Computed values

Hf2CN (R-3m) by PBEsol → phonon-limited TCR at room temperature 0.46 % per K
antiperovskite Sc3InN (Pm-3m) by PBEsol → phonon-limited TCR at room temperature 0.43 % per K